First-principles data

We ran DFT (r2SCAN) on ordered Ga0.5Al0.5N [P3m1] (+1.5% equibiaxial strain in (11-20)) and found that its calculated Eg^dir is 3.093 eV.
When Sc4GaAlAs6 [P3m1] is calculated with HSE03, the calculated Eg^dir is 1.411 eV.
We ran rev-vdW-DF2 on InBP2 [R3m] (+2.4% biaxial strain in the (0001) plane, other dimensions held) (remark: doubtful: the gap is so narrow that the bands may be crossed or inverted) and found that its calculated Eg^dir is 0.146 eV.
When PtS2 [P-3m1] (-1.6% equibiaxial strain in (0001)) is calculated with r2SCAN+D3(BJ)-ATM (remark: doubtful: it relaxed to a cell whose proportions differ from the given one's by over 8%), the calculated Eg^dir is 1.308 eV.
We ran DFT (PBEsol) on a freestanding sheet of Bi2OSe2 (keeping the Bi2OS2 lattice) and found that its calculated Eg^dir is 1.395 eV.
When Al2PBi [P3m1] is calculated with DFT (r2SCAN) (remark: doubtful: the gap is so narrow that the bands may be crossed or inverted), the calculated Eg^dir is 0.025 eV.
We ran GLLB-SC on SnGeSSe [Pm] (-1% equibiaxial strain in (001)) and found that its calculated Eg^dir is 1.130 eV.
As measured, unstrained TiO2 (rutile, P42/mnm) has a smallest direct gap of 3.2 eV. When rutile TiO2 [P4_2/mnm] (under uniaxial strain of +2.4% in the [001] direction, other dimensions fixed) is calculated with HSEsol, the calculated Eg^dir is 3.195 eV.
When Ca2AsCl [P3m1] (+1.5% equibiaxial strain in (0001)) is calculated with GW (G0W0 from PBE), the calculated Eg^dir is 2.672 eV.
In the lab, unstrained SiC (3C, F-43m) shows a smallest direct gap of 6.0 eV (298 K). When 6H-SiC (+2.4% equibiaxial strain in (11-20)) is calculated with HSE06@PBE, the calculated Eg^dir is 4.023 eV.
We ran PBE+D3(BJ) on Ag3AsSe3 [R3c] (-3% biaxial strain in the (0001) plane, other dimensions held) and found that its calculated Eg^dir is 0.911 eV.
When Pb2HfZrO6 [I4mm] is calculated with HSE06@PBE, the calculated Eg^dir is 3.686 eV.